First-principles data

diamond cubic silicon in Fd3̄m, substitutional Zn dopant neighboring a substitutional Al dopant, charge 0, spin 1/2, about Cs symmetry, nucleus: Si with 4 Si at 2.35 to 2.36 Å, 2.35 Å from the atom with the most spin, mean of 2 alike / r²SCAN on HSE06 geometries (remark: the cell is far too small for this state) / atomic spin population (Voronoi partitioning): 0.022 electrons